Simulation summary

## ScGaN2 in R-3m, no. 166
PET-OMat-S+D3(BJ) (machine-learned potential) results
mean lattice thermal conductivity at 300 K: 10.77 W/(m K)
lattice thermal conductivity across the c axis at 300 K: 11.44 W/(m K)
lattice thermal conductivity along the c axis at 300 K: 9.447 W/(m K)
mean lattice thermal conductivity at 300 K with a single isotope of each element: 10.83 W/(m K)

## B4P2AsSb in R3m, no. 160
PBEsol results
lowest optical phonon at the zone centre (negative if imaginary): 93.45 cm⁻¹
mean electronic relative permittivity: 10.15
mean lattice thermal conductivity at 300 K: 172.6 W/(m K)
lattice thermal conductivity across the c axis at 300 K: 224.4 W/(m K)
mean lattice thermal conductivity at 300 K with a single isotope of each element: 201.2 W/(m K)
long-wavelength refractive index (mean over directions): 3.187

## Au2In3Ag in R3m, no. 160
HISS results
calculated band gap: 0.0 eV

## HfAg2In in P2/m, no. 10
PBEsol results
density of states within about 0.2 eV of the Fermi level: 0.453 states/eV per atom
mean Fermi velocity: 5.449 10⁵ m/s
shear modulus (Hill average): 27.43 GPa
Young's modulus (Hill average): 75.10 GPa
Drude plasma energy (mean over directions): 5.014 eV
resistivity times mean free path, ρλ (mean over directions): 13.04 10⁻¹⁶ Ω m²

## FrNS3 in R3m, no. 160
PET-MAD-S 1.6 (machine-learned potential) results
remark: without LO-TO splitting
highest zone-center phonon frequency: 848 cm⁻¹

## Ca2LaTaO6 in R-3, no. 148, +0.8% biaxial strain parallel to (0001)
PBE0 results
calculated band gap: 5.9 eV

## RbLiTe in P4/nmm, no. 129
PBEsol results
remark: without LO-TO splitting
highest zone-center phonon frequency: 318 cm⁻¹

## RbScO2 in R-3m, no. 166
optB88-vdW results
calculated smallest direct gap: 3.664 eV